Simulation summary

According to HSE06, substitutional nitrogen (N_O) with additional fluorine near the a-Al₂O₃/a-InGaZnO₄ heterointerface (0.2 Å from interface 1 on the amorphous InGaZnO₄ side) (remark: one site in one model; includes a wider rearrangement of the stack; its depth differs with its charge; not checked against measurements) has a binding energy (positive if bound) relative to interstitial F 6.3 Å into the amorphous InGaZnO4 (Fermi level at mid-gap of amorphous InGaZnO4) of 1.54 eV.